Simulation summary

Compound; Symmetry; Case; lab value; Theory; Remark; Result
ScTi3In3; P63/m; (0001) surface, 11.7 Å film; -; DFT (PBEsol); -; near-Fermi-level density of states (DOS, window half-width ≈ 0.2 eV) 1.228 states/eV per atom
Ge2IrMg4Rh(11-20) slab; No. 187; 8.5 Å film; -; r2SCAN meta-GGA; -; γ_surf 1.26 J m-2
Bi3STe2; No. 164; B substitutional on S (BS), 1 in 6; -; mBEEF; -; computed E_gap (HOMO-LUMO) 0.000 eV
Co4NiPd(110) slab; No. 38; 6.4 Å film; -; EAM (force field); -; γ_surf 2.05 J m-2
Au5GeIn; No. 123; -; -; HSE06 hybrid DFT; -; near-Fermi-level density of states (DOS, window half-width ≈ 0.4 eV) 0.264 states/eV per atom
Co2Ir(11-20) slab; No. 187; 3.9 Å film; -; HSE06 hybrid DFT; not the ground state; near-Fermi-level density of states (DOS, window half-width ≈ 0.2 eV) 0.232 states/eV per atom
CdHgMgO3; No. 9; -; -; DFT (PBEsol); -; energy relative to the composition-weighted average of Hg2MgO3 and Cd2MgO3 in their Cmc21 forms -2.119 meV/atom
ordered In0.25Ga0.75Se; No. 25; P substitutional on Se (PSe) (site 2 of 4), 1 in 16; -; r²SCAN+D3(BJ); doubtful: the moment doesn't fit the electron count, so bands are partly filled on this k-mesh; "net spin magnetic moment per cell 0.562 Bohr magnetons; maximum atom-resolved spin moment 0.176 Bohr magnetons"
CHf2Tl MAX phase(10-10) slab; -; 8.6 Å film; -; r2SCAN meta-GGA; -; "avg. NN distance rNN 2.440 Å; film thickness measured between the outermost atomic centers 8.189 Å; shortest nearest-neighbor distance 2.176 Å"
V2TaMoS8; P-6m2; I substituting for S (site 4 of 4), 1 in 24; -; rVV10; -; energy of substitution 0.67 eV
high-pressure clinoenstatite (MgO3Si); -; Nb substitutional on Si (NbSi), 1 in 8; -; r²SCAN+rVV10; doubtful: it includes the strain energy of another functional's geometry; energy of substitution 2.68 eV
Al2O3(110) slab; No. 15; 9.3 Å film; Al2O3 (phase not stated): mean surface energy 0.905 J/m² (face); DFT-LDA; doubtful: it includes the strain energy of another functional's geometry; γ_surf 1.48 J m-2